crystal & system & method & remark & log10 of the net rate per site in s⁻¹ at 150 °C, ignoring competing reactions & log10 of the net rate per site in s⁻¹ at 250 °C, ignoring competing reactions & log10 of the net rate per site in s⁻¹ at 350 °C, ignoring competing reactions \\
\hline
non-crystalline HfO2 with 6.7 surface OH groups per square nanometer & reaction O-H* + ZrCp(NMe2)3 → O-Zr(C5H5)(NMe2)2* + HNMe2 (ZrCp(NMe2)3 = (cyclopentadienyl)tris(dimethylamido)zirconium) at a full inhibitor layer of butanethiol (bound by BuSH + OH* → C4H9S* + H2O; 3.3 per nm²), less one molecule per cell,, 10 Pa gas pressure, 1.19 nm² cell & transition-state theory on ωB97M-V//r2SCAN+rVV10 & not checked against measurements; an unconfirmed saddle; one patch of a glass that a learned potential made; the separated products may be too high; with estimated vibrations & 3.4 & 1.9 & 0.9 \\